Zr6CO [P312] was studied in DFT-PBE, where its mean density of states in a window of roughly ±0.2 eV centred on EF equals 0.708 states/eV per atom. Within DFT-PBEsol, ordered Ga0.25Al0.75N [Cm] (Cm order) is found to have a total energy minus that of the Pm configuration in which 38% of pairs are unlike of 0.804 meV atom⁻¹.